Computed values

Within GLLB-SC, CdCu₂HfSe₄ in #121 (+1% [001] uniaxial strain, lateral dimensions fixed) is found to have a computed Eg of 2.22 eV.
AuCl₄Ga in #2 (same cell size and shape as HgGaCl₄) was studied in r2SCAN+D3(BJ), where its computed Eg equals 2.40 eV.